Computed values

Task: estimate the r²SCAN+rVV10 result for Sr2GeS4 [P21/m].
Answer: energy separation ΔE to the next valence band 0.19 eV

Q: What does r²SCAN+rVV10 give for C<sub>20</sub>H<sub>32</sub>CdN<sub>4</sub>O<sub>6</sub>S<sub>2</sub> [P-1]?
A: The energy separation ΔE to the next valence band is 0.24 eV.

Task: estimate the r²SCAN+rVV10 result for C<sub>12</sub>H<sub>6</sub>O<sub>4</sub>S<sub>4</sub> [P2<sub>1</sub>/c].
Answer: energy separation ΔE to the next valence band 0.14 eV

Task: estimate the r²SCAN result for CaZrO3 [R-3c].
Answer: energy separation ΔE to the next valence band 0.18 eV

Task: estimate the r²SCAN+rVV10 result for NaAg<sub>3</sub>Cl<sub>4</sub> [I-42m].
Answer: energy separation ΔE to the next valence band 0.32 eV

Q: What does r²SCAN+rVV10 give for Tl<sub>5</sub>PS<sub>4</sub>Br<sub>2</sub> [Amm2]?
A: The energy separation ΔE to the next valence band is 0.30 eV.

Q: What does r²SCAN give for AcPdTaO<sub>6</sub> [P-31c]?
A: The energy separation ΔE to the next valence band is 0.00 eV.

Q: What does r²SCAN give for Li<sub>2</sub>CeO<sub>3</sub> [Cmmm]?
A: The energy separation ΔE to the next valence band is 0.02 eV.